We ran PET-OMAD-S (machine-learned potential) on cubic AlRu2Nb [Fm-3m, cubic] (12 GPa) and found that its arithmetic mean of the Voigt and Reuss shear moduli is 143.4 GPa, its Young's modulus (Voigt–Reuss–Hill average) is 367.9 GPa, its single-crystal elastic constant C11 is 472.7 GPa, its single-crystal elastic constant C12 is 188.0 GPa, its single-crystal elastic constant C44 is 144.1 GPa and its isotropic Poisson ratio (VRH) is 0.283. We ran PET-OMAD-S (machine-learned potential) on Al3PAs2 [P3m1] and found that its arithmetic mean of the Voigt and Reuss shear moduli is 37.15 GPa, its Young's modulus (Voigt–Reuss–Hill average) is 95.12 GPa, its single-crystal elastic constant C11 is 130.0 GPa, its single-crystal elastic constant C12 is 48.07 GPa, its single-crystal elastic constant C13 is 38.72 GPa and its single-crystal elastic constant C33 is 138.2 GPa. When tetragonal GaBAs2 [P-4m2, tetragonal] is calculated with DFT-PBEsol, the arithmetic mean of the Voigt and Reuss shear moduli is 67.06 GPa, the Young's modulus (Voigt–Reuss–Hill average) is 163.3 GPa, the highest zone-center phonon frequency of the computed cell is 607.0 cm⁻¹, the isotropic Poisson ratio (VRH) is 0.217, the isotropic aggregate VP is 5.884 km s⁻¹ and the speed of sound (shear waves, polycrystal) is 3.536 km s⁻¹. We ran DFT-PBEsol on trigonal ZnMgO2 [P3m1, trigonal] and found that its arithmetic mean of the Voigt and Reuss shear moduli is 42.38 GPa, its Young's modulus (Voigt–Reuss–Hill average) is 114.9 GPa, its single-crystal elastic constant C11 is 198.6 GPa, its single-crystal elastic constant C12 is 114.0 GPa and its single-crystal elastic constant C13 is 100.2 GPa. We ran PET-MAD-S 1.6 (machine-learned potential) on Al4P3As [R3m] and found that its arithmetic mean of the Voigt and Reuss shear moduli is 45.39 GPa, its Young's modulus (Voigt–Reuss–Hill average) is 113.7 GPa, its single-crystal elastic constant C11 is 146.3 GPa, its single-crystal elastic constant C12 is 46.71 GPa, its single-crystal elastic constant C13 is 36.72 GPa and its single-crystal elastic constant C33 is 156.7 GPa. When tetragonal Al2OsNi [P4/mmm, tetragonal] is calculated with PET-OMAD-S (machine-learned potential), the arithmetic mean of the Voigt and Reuss shear moduli is 110.2 GPa, the Young's modulus (Voigt–Reuss–Hill average) is 278.6 GPa, the highest zone-center phonon frequency of the computed cell is 410.8 cm⁻¹, the isotropic Poisson ratio (VRH) is 0.264, the isotropic aggregate VP is 5.880 km s⁻¹ and the speed of sound (shear waves, polycrystal) is 3.329 km s⁻¹. When AgAl [P63/mmc] is calculated with PET-OMAD-S (machine-learned potential), the arithmetic mean of the Voigt and Reuss shear moduli is 32.25 GPa, the Young's modulus (Voigt–Reuss–Hill average) is 88.29 GPa, the single-crystal elastic constant C11 is 153.8 GPa, the single-crystal elastic constant C12 is 112.3 GPa, the single-crystal elastic constant C13 is 68.40 GPa and the single-crystal elastic constant C33 is 203.9 GPa. When trigonal MgGeN2 [P3m1, trigonal] is calculated with DFT-PBEsol, the arithmetic mean of the Voigt and Reuss shear moduli is 71.62 GPa, the Young's modulus (Voigt–Reuss–Hill average) is 183.2 GPa, the single-crystal elastic constant C11 is 251.3 GPa, the single-crystal elastic constant C12 is 96.91 GPa and the single-crystal elastic constant C13 is 67.07 GPa. We ran DFT-PBEsol on AlBN2 [P3m1] (+2.4% biaxial strain in the (10-10) plane) and found that its arithmetic mean of the Voigt and Reuss shear moduli is 128.5 GPa, its Young's modulus (Voigt–Reuss–Hill average) is 321.9 GPa, its energy relative to the unstrained structure is 15.72 meV/atom, its average in-plane stress (σxx + σyy)/2 (tensile > 0) is 12.50 GPa and its isotropic Poisson ratio (VRH) is 0.253. When cristobalite-like BPO4 ((110) in-plane biaxial strain of +1.5%) is calculated with DFT-PBEsol, the arithmetic mean of the Voigt and Reuss shear moduli is 59.68 GPa, the Young's modulus (Voigt–Reuss–Hill average) is 129.9 GPa, the energy relative to the unstrained structure is 2.337 meV/atom, the average in-plane stress (σxx + σyy)/2 (tensile > 0) is 2.492 GPa and the isotropic Poisson ratio (VRH) is 0.088. When tetragonal Ag2BrCl [P4/mmm, tetragonal] is calculated with PET-OMAD-S (machine-learned potential), the arithmetic mean of the Voigt and Reuss shear moduli is 8.94 GPa, the Young's modulus (Voigt–Reuss–Hill average) is 25.35 GPa, the highest zone-center phonon frequency of the computed cell is 162.8 cm⁻¹, the energy relative to the composition-weighted average of AgCl and AgBr in their Fm-3m forms is 5.597 meV/atom, the isotropic Poisson ratio (VRH) is 0.418 and the isotropic aggregate VP is 3.161 km s⁻¹. We ran PET-OMAD-S (machine-learned potential) on tetragonal LaSr [P4/mmm, tetragonal] and found that its arithmetic mean of the Voigt and Reuss shear moduli is 7.58 GPa, its Young's modulus (Voigt–Reuss–Hill average) is 19.98 GPa, its highest zone-center phonon frequency of the computed cell is 128.7 cm⁻¹, its isotropic Poisson ratio (VRH) is 0.318, its isotropic aggregate VP is 2.496 km s⁻¹ and its speed of sound (shear waves, polycrystal) is 1.291 km s⁻¹.